DFT results

clean monoclinic HfO2(-111) surface, surface Hf atom (bonded to 6 O, and to F of the adsorbate; 1.2 Å below the adsorbate-free surface's top heavy atom; one of 3 alike) beside reacted MoF6 (split into F5Mo (on Hf and O) and F (on Hf)), coverage 0.76 per nm² / PBEsol ΔSCF on r2SCAN+rVV10 geometries (remark: its lab check passed, but had no case like this; other products may be lower; less sure for a transition metal in a compound) / Hf 4f7/2 core-level shift with respect to the substrate line 0.04 eV